Computed values

Crystal	System	Functional	Remark	Maximum energy along the proposed reaction path, relative to the gas-phase reactant [eV]
the reaction I2* → 2 I* on Co/Si-terminated CoSi2(110)	-	RPBE//rev-vdW-DF2	no saddle, as the path falls straight to the products; a reactant or product has no intact minimum	-0.65
the reaction SiHI3* → SiI3* + H* on Ni/Si-terminated NiSi(010) (axes b < a < c)	-	rev-vdW-DF2	this method missed its lab check; no saddle was found on the path; a reactant or product has no intact minimum	-2.16
SiH3CH3* dissociation to SiH2CH3* + H* on the (10-12) face of Si-terminated TaSi2 carrying 7.9 CH3O per nm²	1.53 nm² cell	rev-vdW-DF2	this method missed its lab check on clean surfaces' barriers; the layer has a lower arrangement that the search missed; the surface itself rearranges; counts from the reactant's rearranged layer; the top may be too high, as its layer is in a higher form than the reactant's; the search may have missed a lower arrangement of the layer; may include a further rebuilding of the surface; the barrier may be far too high, as the top wasn't joined to the reactant; any barrier to entering the layer is left out; no saddle, as the path falls straight to the products	0.11
RuO4* → RuO3* + O* over RuSi(110) in the CsCl structure type, Ru/Si-terminated, carrying 7.2 CH3/nm²	0.97 nm² cell	optB88-vdW//rev-vdW-DF2	the same calculation in rev-vdW-DF2 missed its lab check on clean surfaces' barriers; the surface itself rearranges; no saddle, and the path may rise further	-4.26
reaction Rh(CH2CHCH2)(CO)2* → Rh(CH2CHCH2)(CO)* + CO* on Si-terminated MnP-type RhSi(011) (axes b < a < c) precovered with 12.6 H per nm²	1.58 nm² cell	rev-vdW-DF2	this method missed its lab check on clean surfaces' barriers; the surface itself rearranges; the layer rearranges into a higher form than its reference, and a lower one may exist; no saddle was found on the path	-0.56
O3(ads) → O2(ads) + O(ads) on MeCp-covered Rh(211) (1.7 MeCp/nm²)	1.78 nm² cell	RPBE//rev-vdW-DF2	the layer has a lower arrangement that the search missed; no saddle was found on the path	-2.35
Zn(C2H5)Cl* → Zn(C2H5)* + Cl* on Ni(111)	-	rev-vdW-DF2	this method missed its lab check; no saddle, as the path falls straight to the products; a reactant or product has no intact minimum	-1.53
acac dissociation from adsorbed Ir(acac)(CO)2 into Ir(CO)2* + acac* on Al-precovered Ir(211) (4.4 Al/nm²)	1.82 nm² cell, acac: acetylacetonate	RPBE//rev-vdW-DF2	no saddle, as the path falls straight to the products	-1.45